a single H adatom on Cu(111) was studied in transition-state theory on RPBE with r2SCAN+rVV10's prefactor (remark: the same calculation in r2SCAN+rVV10 missed its lab check on barriers; only a scale, as the barrier is under 3 kT), where its rate per path of hopping in the easiest direction (250 °C) equals 9.9e+11 s⁻¹ and its rate per path of hopping in the easiest direction (400 °C) equals 1.8e+12 s⁻¹.